Computed values

Compound, System, Method, Remark, Parent-crystal ΔE vs. bulk monoclinic (P21/c) [meV per cation]
"free-standing HfO2 slab (parent phase: tetragonal P42/nmc, orientation: (100), cation layers: 8)", "H2O adsorbed on both surfaces at 5 per 37 Å² each, indexed to lattice parameters 3.6, 3.6 and 5.2 Å", r2SCAN on r2SCAN+rVV10 geometries, not checked against measurements, 147.5
"free-standing Hf0.5Zr0.5O2 slab (parent phase: polar orthorhombic Pca21, orientation: (001), cation layers: 6)", "polar axis c, Hf and Zr in alternate planes, with 2 × (O added as a peroxide) on each face per 26 Å² cell, faces named by its polarization as cut", LDA on r2SCAN+rVV10 geometries, not checked against measurements, 43.9
a free-standing (101) film of 8 cation layers cut from non-polar orthorhombic (Pbcn) ZrO2, "indexed on a 5.0 × 5.6 × 5.2 Å cell, bare", LDA on r2SCAN+rVV10 geometries, not checked against measurements, 198.1